Calculated properties

AlB4O7(OH) (space group Pmmn); r²SCAN; formation energy from the elements: -2.47 eV/atom
AlMo3N5 (space group C2/m); r²SCAN; calculated density: 6.99 g cm⁻³; cohesive energy: 5.71 eV/atom; N(EF): 0.101 per eV per atom
Cu₆B₁₂O₂₅ (space group No. 5); r2SCAN+U; calculated density: 4.06 g cm⁻³; formation energy with respect to competing phases: 49 meV per atom
sodium barium oxide (Na₂BaO₂) (space group No. 122); r²SCAN; theoretical smallest valence-to-conduction band separation at the same k-point: 2.07 eV
Mg-Cr-Bi compound Mg₂CrBi (space group No. 164); r2SCAN+rVV10; volume: 23.0 Å³/atom
Ca-Cu-In compound Ca₂CuIn (space group No. 38); r²SCAN; calculated density: 4.08 g cm⁻³; formation energy with respect to competing phases: 52 meV per atom; cohesive energy: 2.94 eV/atom; N(EF): 0.58 per eV per atom
Cr-Fe-Ru compound CrFe₃Ru₄ (space group No. 25), no spin; r²SCAN; formation energy from the elements: 0.31 eV/atom
indium niobium oxide (InNbO₃) (space group No. 2); r²SCAN; volume: 14.3 Å³/atom
tungsten rhenium carbide (W₂Re₁₀C₇) (space group No. 166), (10-11) facet; r²SCAN; surface energy: 3.70 J/m2
SrO (space group P4/nmm); r²SCAN; magnetic moment per atom: 0.00 μB per atom
Y-Pt-In compound YPt₄In (space group No. 216), compare: mixture; RPBE; V0 (RPBE): 19.00 Å³/atom; E_form (GGA-RPBE): -0.792 eV/atom
Ru₂O₂(SO₄) (space group No. 14); r2SCAN+U; largest atomic magnetic moment: 0.56 μB; magnetisation μ0M: 0.00 T; FM stabilisation energy against the most favourable competing order: -39 meV per magnetic atom
N₃S₄Cl (space group No. 63); r2SCAN+rVV10; calculated density: 2.02 g cm⁻³; formation energy with respect to competing phases: 411 meV per atom; cohesive energy: 3.15 eV/atom
rubidium manganese telluride (RbMnTe₂) (space group No. 119); r²SCAN; magnetic moment per atom: 1.00 μB per atom
MgAl₃GeN₅ (space group No. 4); r²SCAN; calculated density: 3.78 g cm⁻³; formation energy with respect to competing phases: 17 meV per atom; cohesive energy: 5.29 eV/atom
thallium silver bismuth fluoride (TlAgBiF₆) (space group No. 65); r²SCAN; magnetic moment per atom: 0.00 μB per atom
cryolite-type sodium hexafluoroferrate; r²SCAN; shear elastic modulus: 27 GPa; E: 69 GPa
holmium orthovanadate (HoVO₄) (space group No. 14); r²SCAN; calculated density: 6.35 g cm⁻³; formation energy with respect to competing phases: 86 meV per atom
zinc iron sulfide (ZnFe₂S₄) (space group No. 40); r²SCAN; calculated density: 3.48 g cm⁻³; formation energy with respect to competing phases: 82 meV per atom; cohesive energy: 3.82 eV/atom
La-Mn-Sn-Bi compound LaMn₂SnBi₅ (space group No. 123); r2SCAN+rVV10; theoretical band-gap energy: 0.00 eV
scandium carbodiimide (Sc₂(CN₂)₃) (space group No. 167); SCAN; magnetic moment per atom: 0.00 μB per atom
SnMoO₄(TeO₃) (space group No. 1); r²SCAN; magnetic moment per atom: 0.00 μB per atom
barium tin telluride (Ba₂Sn₂Te) (space group No. 139); r²SCAN; B0: 32 GPa
Cs₃(TeO₃)I (space group No. 143), (01-11) facet; r²SCAN; surface energy: 0.11 J/m2